DFT results

Q: What does DFT (PBEsol) give for Sr<sub>2</sub>IrH<sub>5</sub> in No. 107 (+3.6% uniaxial strain along [001], other dimensions held)?
A: The energy relative to the unstrained cell is 4.297 meV/atom and the uniaxial stress, positive in tension is 3.195 GPa.

Q: What does DFT (PBEsol) give for Ba<sub>2</sub>Ag<sub>5</sub>LaSe<sub>5</sub>S in No. 8 (+1% biaxial strain in the (010) plane)?
A: The energy relative to the unstrained cell is 1.349 meV/atom and the mean in-plane stress, positive in tension is 0.864 GPa.

Task: estimate the DFT (PBEsol) result for Al3BP3As in Pmm2 (-1.5% biaxial strain in the (001) plane).
Answer: energy relative to the unstrained cell 4.044 meV/atom and mean in-plane stress, positive in tension -2.388 GPa

Q: What does DFT (r2SCAN) give for Mn<sub>2</sub>CoAl in No. 216 (+3% biaxial strain in the (110) plane)?
A: The energy relative to the unstrained cell is 19.97 meV/atom and the mean in-plane stress, positive in tension is 7.744 GPa.